| Formula | Case | Functional | Remark | Forward barrier from the adsorbed state [eV] | Barrier height relative to the separated reactants [eV] | Reverse activation energy relative to the adsorbed products [eV] |
|---|---|---|---|---|---|---|
| α-quartz SiO<sub>2</sub>(10-10) with a vicinal silanol density of 7.6 nm⁻² | etch step (*O)2SiF2 + HF(g) + H2O(g) → (*O)SiF3 + *OH + H2O(g) (HF breaking the Si-O back bond, with H2O as the proton's relay; once the site has reacted with 1 HF), 1.31 nm² surface cell | r2SCAN+rVV10 | this method missed its lab check on barriers; a lower path may exist | 1.07 | -0.25 | 0.21 |